Computed values

crystal	symmetry	case	theory	remark	result
PtAu4Mg4	No. 139	with the lattice vectors of PtAu4Ag4	LDA (VWN)	-	density of states within about 0.2 eV of the Fermi level 0.378 states/eV per atom
TaIr3Al2	No. 123	-	AM05	-	density of states within about 0.2 eV of the Fermi level 0.271 states/eV per atom
Ca2PdAu3In2	No. 156	2 GPa	r²SCAN	-	density of states within about 0.2 eV of the Fermi level 0.450 states/eV per atom
TaSSe	-	sheet, on the lattice of MoSSe	GGA-PBEsol	-	density of states within about 0.2 eV of the Fermi level 0.889 states/eV per atom
Cu2Ni3Sn2	C2/m	-	vdW-DF2	-	density of states within about 0.2 eV of the Fermi level 0.632 states/eV per atom
VSnSe2Te2	P2/m	-	HSE06+D3(BJ)	not the ground state	density of states within about 0.2 eV of the Fermi level 0.235 states/eV per atom; spin polarisation near the Fermi level -9.06 %; largest spin moment on one atom 1.827 μB
Ru4FeGa5	No. 123	-	r²SCAN	-	density of states within about 0.2 eV of the Fermi level 0.684 states/eV per atom; largest spin moment on one atom 2.413 μB
TiW2NiSi4	No. 6	uniaxial strain ∥ [010]: +2.4%	r²SCAN+rVV10	-	density of states within about 0.2 eV of the Fermi level 0.618 states/eV per atom; energy relative to the unstrained cell 2.616 meV/atom; uniaxial stress, positive in tension 2.520 GPa